First-principles data

r2SCAN gives a two-dimensional NbOBr2 monolayer with the NbOI2-type lattice (in a form with the cell's two metals shifted opposite ways, on the polar form's lattice) (remark: not checked against measurements) an E − E_polar of 8.66 meV per 8-atom cell.